Calculated properties

* wurtzite GaN, Pt interstitial, charge +1, spin 1/2, about C1 symmetry: DD-PBE0 on HSE06 geometries net unpaired spin on all gallium atoms combined 0.01 electrons, net unpaired spin on all nitrogen atoms combined 0.66 electrons, net unpaired spin on all platinum atoms combined 0.34 electrons